Rh2PdSb (I4/mmm), neutral Pd vacancy, 32-atom cell
functional: DFT-PBEsol
density of states N(E) averaged over approximately EF ± 0.4 eV: 0.881 states/eV per atom

Sr2IrZn7 (P-4m2)
functional: DFT-PBEsol
density of states N(E) averaged over approximately EF ± 0.4 eV: 0.459 states/eV per atom

Hf2Zn2Ga (P4/mbm), Hg_{Ga}, 1-in-6 replacement
functional: DFT-PBEsol
density of states N(E) averaged over approximately EF ± 0.4 eV: 0.451 states/eV per atom

TiAl5 (Cmmm)
functional: DFT (LDA)
density of states N(E) averaged over approximately EF ± 0.4 eV: 0.593 states/eV per atom

TiNbMo6 (P4/mmm), Mn_{Mo} (site 2 of 3), 1-in-24 replacement
functional: DFT-PBEsol
density of states N(E) averaged over approximately EF ± 0.4 eV: 0.653 states/eV per atom

CdSn6ZnO8 (Pm), neutral Sn vacancy (site 6 of 6), 32-atom cell
functional: HSE06+D3(BJ)
density of states N(E) averaged over approximately EF ± 0.4 eV: 0.105 states/eV per atom

Ta6TiC7 (R-3m), N substituting for C (site 1 of 4), 3.57% N
functional: DFT-r2SCAN
density of states N(E) averaged over approximately EF ± 0.4 eV: 0.294 states/eV per atom

TiW4Si10 (I4/mmm)
functional: DFT (LDA)
density of states N(E) averaged over approximately EF ± 0.4 eV: 0.202 states/eV per atom